r2SCAN+rVV10 predicts that C7H15NO10Zn (P-1) has an effective mass of electrons at an angle of 2° to [011] of 1.3 m_0 and an effective mass of electrons at an angle of 18° to [1−11] of 30 m_0.
r2SCAN+U+rVV10 gives Mn3PtO8 (R-3m, no. 166) a K0 of 80 GPa.
r²SCAN predicts that nickelskutterudite (NiAs3) has an average volume per atom of 18.1 A^3/atom.
r²SCAN gives ScZr2NiAu2Al3 (Amm2) a 11 component of the elastic stiffness tensor in Voigt notation of 167 GPa, a 12 component of the elastic stiffness tensor in Voigt notation of 123 GPa, a 13 component of the elastic stiffness tensor in Voigt notation of 117 GPa, a 22 component of the elastic stiffness tensor in Voigt notation of 193 GPa, a 23 component of the elastic stiffness tensor in Voigt notation of 86.8 GPa and a 33 component of the elastic stiffness tensor in Voigt notation of 208 GPa.
r²SCAN predicts that Mg8Ir2Pt (Immm, no. 71) has a width of the hyperbolic region of 0.00 eV and an average interband ε₂ between 800 and 2500 nm of 33.
r²SCAN predicts that HfMnAu4 (C2/m, no. 12) has a Hf 5d orbital occupancy per atom of 3.2, a centroid of the occupied Hf 5d PDOS (EF = 0) of -3.28 eV, a Mn 3d orbital occupancy per atom of 5.5, a centroid of the occupied Mn 3d PDOS (EF = 0) of -3.37 eV, an Au 5d orbital occupancy per atom of 9.6 and a centroid of the occupied Au 5d PDOS (EF = 0) of -5.07 eV.
HSE predicts that BaGeSi3O9 (P-6c2) has a calculated lowest direct bandgap of 6.22 eV and a calculated Eg^SOC of 6.00 eV.
r²SCAN gives Sr2MnHfS5 (Cmc21) an electron effective mass mn* (density of states) of 0.95 m_0, a Nc at room temperature of 2.3e+19 cm⁻³, an energy distance to the next-lowest conduction band with the same spin orientation of 0.20 eV, an effective mass (holes) of 5.5 m_0, a hole DOS mass mdh of 7.7 m_0 and an effective density of states at the valence band edge at room temperature of 5.4e+20 cm⁻³.
r2SCAN+rVV10 predicts that FrPH (P1) has a splitting of the top two valence bands of 0.13 eV.
r2SCAN+rVV10 predicts that C16H12ClFO2S (P-1, no. 2) has a C 2p orbital occupancy per atom of 2.8, an occupied C 2p band centre relative to the VBM of -5.12 eV, a H 1s orbital occupancy per atom of 0.7, an occupied H 1s band centre relative to the VBM of -5.77 eV, an O 2p orbital occupancy per atom of 4.5 and an occupied O 2p band centre relative to the VBM of -4.18 eV.
r²SCAN predicts that La3Au2Sn4 (C2/m) has an electronic density of states N(EF) with SO coupling of 0.59 per eV per atom.
r²SCAN gives RuIrZnGe (F-43m, no. 216) a ΔEf of -0.25 eV/atom.
HSE gives KTl4F5 (I4/m, no. 87) a calculated lowest direct bandgap of 4.15 eV, a calculated Eg^SOC of 3.78 eV and a calculated minimum vertical band gap in the presence of SOC of 3.99 eV.
r²SCAN gives La12AgIn3 (P4/mmm, no. 123) a N_5d(EF) of La in states/(eV·La atom) of 1.19, a N_4f(EF) of La in states/(eV·La atom) of 0.11, a N_4d(EF) of Ag in states/(eV·Ag atom) of 0.097, a N_5s(EF) of In in states/(eV·In atom) of 0.012 and a N_5p(EF) of In in states/(eV·In atom) of 0.51.
r²SCAN predicts that YRh2B2C (I4/mmm) has a 11 component of the elastic stiffness tensor in Voigt notation of 292 GPa, a 12 component of the elastic stiffness tensor in Voigt notation of 179 GPa, a 13 component of the elastic stiffness tensor in Voigt notation of 169 GPa, a 33 component of the elastic stiffness tensor in Voigt notation of 309 GPa, a 44 component of the elastic stiffness tensor in Voigt notation of 28.4 GPa and a 66 component of the elastic stiffness tensor in Voigt notation of 149 GPa.
r2SCAN+U predicts that Rb3U2O7 (Cmcm, no. 63) has a net spin moment μS from a spin-orbit calculation of 0.94 μB per formula unit.